Calculated properties

According to SevenNet-0 (machine-learned potential), CaFI (space group P6₃/mmc) has a formation energy from the elements of -2.68 eV per atom. At the MACE-MPA-0 (machine-learned potential) level, ordered Hf₀.₅Zr₀.₅Si₀.₅Ge₀.₅O₄ (space group Pm) shows a formation energy from the elements of -2.85 eV per atom. According to PBE, Hf₃ScN₄ (space group Pm3̄m) has a formation energy from the elements of -1.77 eV per atom. According to PBEsol, ordered Cs₀.₇₅Rb₀.₂₅H (space group Pm3̄m) has a formation energy from the elements of -0.19 eV per atom.